Simulation summary

HSE06 ΔSCF on r²SCAN geometries gives a Zn atom (neighbours O at 1.90, 1.95 and 2.09 Å; H at 1.64 Å; nearest metal Zn at 2.92 Å; 1.64 Å from the defect) at an O vacancy holding one H (charge +1; as H on metal; the missing O was bonded to 5 Zn; nearest metals Zn at 1.9 Å, Zn at 2.3 Å, Zn at 2.3 Å, Zn at 2.4 Å and Zn at 2.7 Å) in amorphous oxide of Ga and Zn in the atomic ratio 1:5 (remark: not checked against measurements; a learned potential made the glass; without the cell's charged background, about 0.2 eV higher per unit of positive charge) a Zn 2p core-level shift (CLS) from the mean Zn binding energy in the pristine film of 0.17 eV.

HSE06 ΔSCF on r²SCAN geometries gives a Zn atom (with a share of the trapped electrons; neighbours O at 1.98, 2.01 and 2.08 Å; nearest metal Ga at 2.50 Å; 1.42 Å from the defect) at an O vacancy with one H 2.4 Å away (charge -1; as H on metal; the missing O was bonded to 2 Ga and 1 Zn; the metals nearest to the vacant site are Zn at 1.4 Å, Ga at 1.4 Å, Ga at 2.0 Å, Zn at 3.4 Å and Zn at 3.7 Å) in melt-quenched amorphous InGaZnO4 (quench rate 3 K/ps) (remark: not checked against measurements; a learned potential made the glass; it may ionize in a larger cell; metals trap two of the electrons, and in HSE06 such forms are almost never as stable as charge +1; without the cell's charged background, about 0.2 eV higher per unit of positive charge) a Zn 2p core-level shift (CLS) from the mean Zn binding energy in the pristine film of -0.42 eV.

HSE06 ΔSCF on r²SCAN geometries predicts that the nearest metal to an H on metal at two interstitial H from a split H2 (charge 0) in amorphous In-Zn oxide (In:Zn = 2:1) (remark: not checked against measurements; a learned potential made the glass) has a mean Zn 2p core-level binding-energy shift over 4 Zn sites (relative to the Zn mean in the defect-free film) of 0.17 eV, a minimum Zn 2p core-level shift (CLS) across 4 Zn sites, referenced to the mean Zn binding energy in the defect-free film of 0.02 eV, a highest Zn 2p core-level shift among 4 Zn sites, relative to the mean Zn 2p binding energy of the defect-free film of 0.44 eV and a Zn 2p ΔBE spread (1σ over the 4 selected sites that are Zn) of 0.18 eV.